Calculated properties

| formula | space group | method | remark | top zone-centre optical mode [1/cm] |
|---|---|---|---|---|
| triclinic Sn₂CdMgP₂As₂ | P1, #1 | PET-OMat-S (machine-learned potential) | without LO-TO splitting | 338 |
| cubic Au₇Pd | Fm-3m, #225 | MACE-MPA-0 (machine-learned potential) | without LO-TO splitting | 146 |
| NbCu2 | I4/mmm | HSE06 hybrid DFT | without LO-TO splitting | 215 |
| monoclinic AlInS₃ | Cc, #9 | PET-MAD-S 1.6 (machine-learned potential) | without LO-TO splitting | 494 |